First-principles data

DD-RSH-CAM predicts that H in an interstitial position (H<sub>i</sub>) in 2H-tungsten disulfide (P6<sub>3</sub>/mmc) has a nearest-neighbor H-S distance (charge state 0) of 1.41 angstrom and a nearest-neighbor H-S distance (charge state -1) of 1.47 angstrom. HSE06 gives H in an interstitial position (H<sub>i</sub>) in rhombohedral molybdenum disulfide a nearest-neighbor H-S distance (charge state +1) of 1.36 angstrom, a nearest-neighbor H-S distance (charge state 0) of 1.37 angstrom and a nearest-neighbor H-S distance (charge state -1) of 1.40 angstrom.